Computed values

PBEsol run on trigonal AgCuSb2 (P-3m1, No. 164) (remark: doubtful) finished: resistivity times mean free path, ρλ (along c) = 10.90 10⁻¹⁶ Ω m²